Computed values

Calculations on the tetragonal barium peroxide (001) surface (3.4 Å film) with GGA-PBEsol yield a calculated band gap of 2.44 eV.